Crystal; System; Method; Remark; Transition-state Bader charge of the reacting O atom [e]; Transition-state Bader charge of the reacting H atom [e]; Transition-state Bader charge of the reacting Ta atom [e]; Transition-state Bader charge of the reacting N atom [e]
non-crystalline SiO2 with 4.1 surface OH groups per square nanometer; "reaction O-H* + Ta(NMe2)5 → O-Ta(NMe2)4* + HNMe2 (Ta(NMe2)5 = pentakis(dimethylamido)tantalum) at a full inhibitor layer of acetic acid (bound by AcOH + OH* → C2H3O2* + H2O; 3.4 per nm²), supercell area of 1.45 nm²"; r2SCAN+rVV10; "one patch of a glass that a learned potential made; the slab has a lower form"; -1.58; 0.40; 2.71; -1.08